Task: estimate the r²SCAN result for Al13 Pt9 Sr4 (P-6m2, hexagonal).
Answer: ρ × λ (worst axis) 46.3 ×10⁻¹⁶ Ω m²

Task: estimate the r2SCAN+rVV10 result for La3AuN (Cmcm).
Answer: ρ × λ (worst axis) 27.4 ×10⁻¹⁶ Ω m²

Q: What does r2SCAN+rVV10 give for La3 P1 Se2 (C2/m, monoclinic)?
A: The ρ × λ (worst axis) is 23.3 ×10⁻¹⁶ Ω m².

Q: What does r²SCAN give for Pt12Ga3Sn (P4/mmm)?
A: The ρ × λ (worst axis) is 24.8 ×10⁻¹⁶ Ω m².

Task: estimate the r²SCAN result for In1 Ir1 Sr4 (C2/c, monoclinic).
Answer: ρ × λ (worst axis) 66.6 ×10⁻¹⁶ Ω m²

Task: estimate the r²SCAN result for C36 ThMg2.
Answer: ρ × λ (worst axis) 28.3 ×10⁻¹⁶ Ω m²

Task: estimate the r²SCAN result for La2InSn (Imma).
Answer: ρ × λ (worst axis) 27.6 ×10⁻¹⁶ Ω m²

Task: estimate the r²SCAN result for Ga2 La1 Mg1 Pt2 (P-3m1, trigonal).
Answer: ρ × λ (worst axis) 25.1 ×10⁻¹⁶ Ω m²

Task: estimate the r²SCAN result for Cu1 Nb1 Sc1 (P4/nmm, tetragonal).
Answer: ρ × λ (worst axis) 22.2 ×10⁻¹⁶ Ω m²

Q: What does r²SCAN give for Cu3 Rh2 Y1 (P6/mmm, hexagonal)?
A: The ρ × λ (worst axis) is 14.0 ×10⁻¹⁶ Ω m² and the current spin polarisation P is 32 %.

Task: estimate the r²SCAN result for B4 Ru1 Sc1 (Pbam, orthorhombic).
Answer: ρ × λ (worst axis) 30.1 ×10⁻¹⁶ Ω m²

Task: estimate the r2SCAN+rVV10 result for Ca1 Co1 La1 (C2/m, monoclinic).
Answer: ρ × λ (worst axis) 56.8 ×10⁻¹⁶ Ω m²

Q: What does r²SCAN give for Ba3 Ge2 Si2 (C2/m, monoclinic)?
A: The ρ × λ (worst axis) is 113 ×10⁻¹⁶ Ω m².

Q: What does r²SCAN give for Ag2 In1 Sr1 (P6_3/mmc, hexagonal)?
A: The ρ × λ (worst axis) is 23.1 ×10⁻¹⁶ Ω m².

Task: estimate the r²SCAN result for TiPt12Zn3 (P4/mmm).
Answer: ρ × λ (worst axis) 16.3 ×10⁻¹⁶ Ω m²

Task: estimate the r2SCAN+rVV10 result for As1 Te1 U1 (P4/nmm, tetragonal).
Answer: ρ × λ (worst axis) 195 ×10⁻¹⁶ Ω m² and current spin polarisation P -82 %